Simulation summary

| Crystal | Functional | Remark | Transition level above valence band (-1/-2) [eV] | Transition level below conduction band (-1/-2) [eV] | Transition level relative to the vacuum level (-1/-2) [eV] | Transition level above valence band (+2/0) [eV] | Transition level below conduction band (+2/0) [eV] | Transition level relative to the vacuum level (+2/0) [eV] |
|---|---|---|---|---|---|---|---|---|
| substitutional defect Ge_Sn in an unsupported SnO sheet one monolayer thick | r2SCAN+rVV10 | an unsure charge correction; such values missed their lab check | 3.75 | -0.33 | -2.10 | 0.14 | 3.27 | -5.71 |